amorphous In-Zn oxide (In:Zn = 5:1), O atom (bonded to 3 In and 1 Zn; 3.71 Å from the defect) at an O vacancy (charge +2; the missing O was bonded to 1 In and 2 Zn; nearest metals Zn at 2.0 Å, Zn at 2.1 Å, In at 2.3 Å, Zn at 3.2 Å and In at 3.6 Å) by DFT (r2SCAN) (remark: not checked against measurements; a learned potential made the glass; without the cell's charged background, about 0.2 eV higher per unit of positive charge; with the core hole its sign may differ) → initial-state O 1s binding-energy shift (relative to its element's mean in the defect-free film) 0.34 eV, initial-state O 1s binding-energy shift (relative to the same atom without the defect) 0.32 eV
amorphous In-Ga oxide (In:Ga = 1:5), O atom (bonded to 3 Ga; 3.97 Å from the defect) at interstitial H (charge -1; as a hydroxyl; nearest metals Ga at 2.5 Å, Ga at 2.5 Å, Ga at 2.6 Å, Ga at 2.6 Å and Ga at 3.0 Å) by DFT (r2SCAN) (remark: not checked against measurements; a learned potential made the glass; metals trap two of the electrons, and in HSE06 such forms are almost never as stable as charge +1; without the cell's charged background, about 0.2 eV higher per unit of positive charge; with the core hole its sign may differ) → initial-state O 1s binding-energy shift (relative to its element's mean in the defect-free film) 0.38 eV, initial-state O 1s binding-energy shift (relative to the same atom without the defect) 0.12 eV
amorphous 2:3:1 indium-gallium-zinc oxide, O atom (bonded to 1 Ga and 2 Zn; 2.87 Å from the defect) at an O vacancy (charge +2; the missing O was bonded to 2 In and 2 Zn; nearest metals In at 1.8 Å, Zn at 2.0 Å, Zn at 2.3 Å, In at 3.0 Å and Ga at 3.3 Å) by DFT (r2SCAN) (remark: not checked against measurements; a learned potential made the glass; without the cell's charged background, about 0.2 eV higher per unit of positive charge; with the core hole its sign may differ) → initial-state O 1s binding-energy shift (relative to its element's mean in the defect-free film) -0.04 eV, initial-state O 1s binding-energy shift (relative to the same atom without the defect) 0.02 eV
amorphous oxide of Ga and Zn in the atomic ratio 2:1, O atom (bonded to 2 Ga and 1 Zn; 1.97 Å from the defect) at interstitial H (charge -1; as a hydroxyl; nearest metals Ga at 2.4 Å, Ga at 2.5 Å, Ga at 2.6 Å, Ga at 2.8 Å and Zn at 3.0 Å) by DFT (r2SCAN) (remark: not checked against measurements; a learned potential made the glass; metals trap two of the electrons; includes a lasting rearrangement of the glass; without the cell's charged background, about 0.2 eV higher per unit of positive charge; with the core hole its sign may differ) → initial-state O 1s binding-energy shift (relative to its element's mean in the defect-free film) 0.01 eV, initial-state O 1s binding-energy shift (relative to the same atom without the defect) 0.17 eV